First-principles data

At the PBE level, BaPbV2Se6 (space group P-6m2) shows a density of states within about 0.2 eV of the Fermi level of 0.784 states/eV per atom, a spin polarisation near the Fermi level of 72.86 % and a largest spin moment on one atom of 1.077 μB. According to PBE+D4, cubic LaAlO3 (space group Pm-3m) (-2% biaxial strain in the (111) plane) (remark: doubtful) has a hole mass (harmonic mean over directions) of 0.909 m_e. According to MACE-MPA-0 (machine-learned potential), tetragonal In₂GaAlSb₄ (space group P-4m2) (remark: without LO-TO splitting) has a top optical phonon of 282 cm-1. According to PBE, Mg2Hg2SeTe3 (space group Fmm2) has a volume of 34.1 Å³/atom.